NbTe4Zr (space group C2/m) by r2SCAN+rVV10 => colour CIELAB (L*) 64, colour CIELAB (a*) 1, colour CIELAB (b*) 2, colour CIELAB (C*) 3
Al5Mn (space group P6_322) by r2SCAN => net magnetic moment 0.0 μB/atom
Nb3Ru4V (space group P4/mmm) by r2SCAN => permittivity at 633 nm (ε1) 8.0, permittivity at 633 nm (ε2) 31
BaGePd3 (space group Imma) by r2SCAN => quadrupole coupling size (Ge) 51.8 MHz, highest NQR line (Ge) 8.63 MHz
K4MgW3O12 (space group P-1) by r2SCAN => nearest neighbours (W–O) 1.76 Å, nearest neighbours (Mg–O) 1.99 Å, nearest neighbours (K–O) 2.61 Å
Mg4Pd4Sc3 (space group Immm) by r2SCAN => states at the Fermi level 0.55 per eV per atom
Cs2NpS6Y2 (space group C2/m) by r2SCAN+rVV10 => distance to the next valence band of its spin 0.00 eV
LaN3O9 (space group P2_1/c) by r2SCAN+rVV10 => hole mass (along b) 7.3 m_e, hole mass (along [101]) 19 m_e
C17H17N3O4 (space group P1) by HSE06 => computed least direct gap 3.85 eV, computed band gap with spin-orbit coupling 3.78 eV
Cl2Mn2O (space group Fddd) by r2SCAN+U => electron density of states mass 0.47 m_e, effective density of conduction states at 300 K 8.1e+18 per cm³, distance to the next conduction band of its spin 0.68 eV, hole mass 0.98 m_e, hole density of states mass 1.0 m_e, effective density of valence states at 300 K 2.5e+19 per cm³
Ca2Ce3NpN6 (space group C2/m) by HSE06 => computed least direct gap 0.21 eV
Cl12Rb4SbSc (space group P4/mmm) by r2SCAN+rVV10 => formation energy -2.0 eV/atom
CaCuGeSi2Sr (space group Fmmm) by r2SCAN => volume 22 Å³/atom
Au2CLa6Pd (space group P2_1/c) by r2SCAN => field gradient Vzz (Pd) -1.32 ×10²¹ V/m², field gradient's asymmetry (Pd) 0.85, quadrupole coupling size (Pd) 21.0 MHz, highest NQR line (Pd) 5.70 MHz, field gradient Vzz (C) 0.46 ×10²¹ V/m², field gradient's asymmetry (C) 0.76
Ca2NPSr (space group P4/mmm) by r2SCAN => shear modulus 51.7 GPa, Young's modulus 122 GPa, Poisson ratio 0.18, density 3.15 g/cm³, hydrostatic bulk modulus 62.8 GPa, universal anisotropy index 0.19
rock-salt KCl (space group Fm-3m) by r2SCAN+rVV10 => energy above hull 0.0 meV/atom, cohesive energy 3.41 eV/atom, density 2.04 g/cm³; vs experiment: cohesive energy 656 kJ/mol, or 3.4 eV per atom (heats of formation), density 1.98 g/cm³ (specific gravity)